Computed values

LaNi4Ge2 (101) (space group I4/mcm), 7.8 Å film
functional: GGA-PBEsol
surface energy σ: 1.65 J/m2

ordered CuIn0.5Al0.5Te2 (100) (space group I-4), 9.1 Å film
functional: r2SCAN meta-GGA
surface energy σ: 0.64 J/m2

Ti4Ta4W3 (110) (space group C2/m), 13.4 Å film
functional: HSE06 hybrid DFT
remark: doubtful: it includes the strain energy of another functional's geometry
surface energy σ: 2.81 J/m2

L21 ZrCo2Al (110), 4.2 Å film
functional: SevenNet-l3i5 (machine-learned potential)
surface energy σ: 1.65 J/m2

YbZnPb (10-10) (space group P63mc), 8.1 Å film
functional: MACE-MPA-0 (machine-learned potential)
surface energy σ: 0.84 J/m2

CoNiAs (110) (space group F-43m), 9.5 Å film
functional: r2SCAN meta-GGA
surface energy σ: 1.48 J/m2

ScHfCu (space group P4/nmm), (100) surface, 7.8 Å film
functional: rev-vdW-DF2
remark: doubtful: it includes the strain energy of another functional's geometry
surface energy σ: 1.88 J/m2

SrY2Ni4Ga2 (110) (space group C2/m), 7.6 Å film
functional: HSE06 hybrid DFT
remark: doubtful: it includes the strain energy of another functional's geometry
surface energy σ: 1.39 J/m2

LaNbO4 (space group Cmc21), (010) surface, 14.6 Å film
functional: HSE06 hybrid DFT
surface energy σ: 0.67 J/m2

NbRu5 (100) (space group Cmmm), 3.8 Å film
functional: r2SCAN meta-GGA
surface energy σ: 2.95 J/m2

CsAgSnCl6 (11-20) (space group P312), 10.2 Å film
functional: r2SCAN meta-GGA
surface energy σ: 0.22 J/m2

Zr4NiS8 (space group C2/m), (100) surface, 8.4 Å film
functional: HSE06 hybrid DFT
remark: doubtful: it includes the strain energy of another functional's geometry
surface energy σ: 1.42 J/m2

BaTiS4 (space group C2/c), (001) surface, 13.9 Å film
functional: r2SCAN meta-GGA
surface energy σ: 0.29 J/m2

Sr6Rh2Ag (11-20) (space group P-31m), 7.4 Å film
functional: r2SCAN meta-GGA
surface energy σ: 0.51 J/m2

alpha-quartz SiO2 (0001), 9.1 Å film
functional: r2SCAN meta-GGA
surface energy σ: 2.59 J/m2
experimental value: SiO2 (quartz, P3121): mean surface energy 0.78 J/m² (powder)

MnAl (space group Pmma), (100) surface, 21.3 Å film
functional: r2SCAN meta-GGA
remark: doubtful
surface energy σ: 1.54 J/m2